Computed values

Calculations on a sheet of MoW2S3Se3 (+1% in-plane biaxial strain) with PBE (remark: doubtful) yield a hole mass (harmonic mean over directions) of 0.479 m_e.

With rVV10, we obtain for a sheet of BiSbSeTe2 (+1% in-plane biaxial strain) a hole mass (harmonic mean over directions) of 0.609 m_e, an energy relative to the unstrained cell of 1.477 meV/atom and a mean in-plane stress, positive in tension of 0.737 N/m.

With r2SCAN, we obtain for YNbO4 (P21) (+2.25% uniaxial strain along [001]) a hole mass (harmonic mean over directions) of 1.824 m_e.

With GLLB-SC, we obtain for ordered GeTe0.5Se0.5 (Pmc21) a hole mass (harmonic mean over directions) of 0.532 m_e.

With LDA, we obtain for LuAP (R-3) (remark: doubtful) a hole mass (harmonic mean over directions) of 1.744 m_e.

Calculations on TiSi3O8 (P-4m2) (on the lattice of GeSi3O8) with rSCAN yield a hole mass (harmonic mean over directions) of 1.510 m_e.

Calculations on M'-YTaO4 (P2/c) with PBE yield a hole mass (harmonic mean over directions) of 2.101 m_e.

Calculations on sinoite (disilicon dinitride oxide) ((010) in-plane biaxial strain of +2.4%) with PBEsol yield a hole mass (harmonic mean over directions) of 1.907 m_e, an energy relative to the unstrained cell of 14.17 meV/atom and a mean in-plane stress, positive in tension of 8.087 GPa.

Calculations on AlInO3 (Cm) with PBEsol (remark: doubtful) yield a hole mass (harmonic mean over directions) of 3.070 m_e.

With LDA, we obtain for SnTiPb2O6 (P4mm) (-3.6% uniaxial strain parallel to [001]) a hole mass (harmonic mean over directions) of 0.584 m_e, an energy relative to the unstrained cell of 7.848 meV/atom and a uniaxial stress, positive in tension of -5.657 GPa.

Calculations on SnHfO4 (P-3m1) with optB88-vdW (remark: doubtful) yield a hole mass (harmonic mean over directions) of 3.199 m_e.

Calculations on HfGeSi2O8 (Pmmm) with optB86b-vdW yield a hole mass (harmonic mean over directions) of 1.709 m_e.